| compound | space group | theory | remark | E_f [eV per atom] |
|---|---|---|---|---|
| Hf2Te | C2/m | DFT-PBEsol | - | -0.54 |
| In₇P₆As | Cm, #8 | r²SCAN+SOC | doubtful: it includes the strain energy of another functional's geometry | -0.38 |
| NiAu4Cu5 | P4/mmm | optPBE-vdW | doubtful: it includes the strain energy of another functional's geometry | -0.01 |
| TiVMo₂N₄ | P6̄m2, #187 | DFT-PBEsol | - | -1.07 |
| HfNb₂N | P4/nmm, #129 | DFT-r2SCAN | - | -0.90 |
| NiAuZn₃ | P2₁/m, #11 | vdW-DF-C09 | doubtful: it includes the strain energy of another functional's geometry | -0.19 |
| Hf₂Nb₂Zn | I4/mmm, #139 | MS-B86bl | doubtful: it includes the strain energy of another functional's geometry | -0.11 |
| ordered GeMgSe₁.₅Te₀.₅ | Cm, #8 | DFT-PBEsol | - | -0.65 |